Simulation summary

According to LDA, the (100) surface plane of W₅Nb₄ in I4/mmm, no. 139 (14.4 Å slab) has a calculated band gap of 0.0 eV.

At the HSE06 level, the (001) surface of Sr3SeTe2 in Immm (13.8 Å film) shows a calculated band gap of 2.2 eV.

At the PBEsol level, Sn₂SrTe₃ in P3̄m1, no. 164 shows a calculated band gap of 0.6 eV.

According to HSE06, Sn₃Pt₂PdSc₃ in P6̄2m, no. 189 has a calculated band gap of 0.0 eV.

According to HSE06, the (112̄0) surface plane of NiSrH₆ in R3̄m, no. 166 (4.7 Å slab) has a calculated band gap of 4.0 eV.

According to r2SCAN+SOC, the (112̄0) surface plane of ordered Hf₀.₇₅Ti₀.₂₅P in P3m1, no. 156 (3.6 Å slab) has a calculated band gap of 0.0 eV.

At the PBEsol+DMFT level, RhLuNaSb in Imm2, no. 44 shows a calculated band gap of 0.0 eV.

According to PBEsol+DMFT, Ni₂Co₅Fe in I4/mmm, no. 139 has a calculated band gap of 0.0 eV.

At the B1WC level, Mg₂Ge₂PAs₃ in P1, no. 1 shows a calculated band gap of 1.8 eV.

At the HISS level, Zn₂PdZr₃ in P4/mmm, no. 123 shows a calculated band gap of 0.0 eV.

At the HSE06 level, the (100) surface plane of Ga₂InP₃ in C2, no. 5 (11.8 Å slab) shows a calculated band gap of 1.9 eV.

At the HISS level, the (100) surface plane of Si₂CSn in Fmm2, no. 42 (12.8 Å slab) shows a calculated band gap of 1.5 eV.

At the r²SCAN level, In₂Cd₂O₅ in R3m, no. 160 shows a calculated band gap of 0.6 eV.

According to HSE06, Ru₂LaSi₂N in I4/mmm, no. 139 has a calculated band gap of 0.0 eV.

According to LDA, a film, in (100) orientation, of ZnCuMg₄ (thickness ≈ 13 Å, Cd substituted for the outermost Mg) has a calculated band gap of 0.0 eV.

At the HSE06 level, the (112̄0) surface plane of RhTi₂N in R3̄m, no. 166 (7.3 Å slab) shows a calculated band gap of 0.0 eV.